DFT results

r2SCAN+rVV10 predicts that monoclinic (P21/c) Hf0.5Zr0.5O2 with Mg on 3.12% of the cation sites, compensating vacancies on 1.56% of the O sites and uncompensated vacancies on 1.56% of the O sites (stress-free, one quasi-random Zr16Hf15MgO62 cell) has an angle between the a and c axes of the monoclinic cell (β) of 99.2 ° and a volume per cation site of 34.56 Å³. r2SCAN+rVV10 predicts that monoclinic HfO2 of space group P21/c doped with La at a 6.25% cation-site fraction and H at a 3.12% anion-site fraction (stress-free, one quasi-random Hf30La2O62H2 cell) has an angle between the a and c axes of the monoclinic cell (β) of 98.6 ° and a volume per cation site of 34.79 Å³. r2SCAN+rVV10 predicts that vacancy-compensated Sc-doped ZrO2 (monoclinic, P21/c) with 12.5% Sc on cation sites and 3.12% vacancies on O sites (clamped to the polar phase's (001) plane at 0% biaxial strain, in its own lowest orientation, one quasi-random Zr28Sc4O62 cell) has an angle between the a and c axes of the monoclinic cell (β) of 98.7 °, a volume per cation site of 34.70 Å³ and a mean of the two in-plane normal stresses (positive in tension) of -1.8 GPa. r2SCAN+rVV10 gives monoclinic Hf0.5Zr0.5O2 (P21/c) with Sr on 3.12% of its metal sites, 1.56% of its O sites vacant as charge compensation and an extra 3.12% vacant without it (stress-free, one quasi-random Zr16Hf15SrO61 cell) an angle between the a and c axes of the monoclinic cell (β) of 98.8 ° and a volume per cation site of 34.68 Å³.